Computed values

We ran DFT (r2SCAN) on GaAlPSb (space group Pmm2) and found that its hole mass (harmonic mean over directions) is 0.189 m_e.
When B2NP (space group R3m) is calculated with MACE-MPA-0 (machine-learned potential), the shear modulus (Hill average) is 115.1 GPa, the Young's modulus (Hill average) is 293.6 GPa, the elastic constant C11 is 327.2 GPa, the elastic constant C12 is 125.6 GPa, the elastic constant C13 is 146.8 GPa and the elastic constant C33 is 521.6 GPa.
When Bi4Se3Te3 (space group Pm) is calculated with PBE+D3(BJ), the volume is 30.5 Å³ per atom.
We ran r2SCAN+D3(BJ) on monoclinic Mo$_2$SSe$_2$Te (space group Pm) (uniaxially strained by -2% along [010]) and found that its longest distance from S to its first shell of neighbours is 2.435 Å and its mean transverse strain is 0.400 %.
When MoAs (space group I41md) is calculated with DFT-PBEsol, the volume is 15.9 Å³ per atom.
We ran DFT (r2SCAN) on tetragonal Ba$_2$ScTaO$_6$ (space group P4/mmm) ((001)-plane biaxial strain: -3.6%) (remark: doubtful) and found that its mean electron mass is 0.44 electron masses.
We ran DFT-PBE on orthorhombic Ti$_5$CN$_4$ (space group Immm) (uniaxially strained by -1.6% along [001]) and found that its density of states within about 0.2 eV of the Fermi level is 0.384 states/eV per atom, its energy relative to the unstrained cell is 3.728 meV/atom and its uniaxial stress, positive in tension is -7.484 GPa.
When orthorhombic WMo$_2$ (space group Fmmm) (uniaxially strained by +3% along [001]) is calculated with PET-OMat-S (machine-learned potential), the volume is 16.1 Å³ per atom.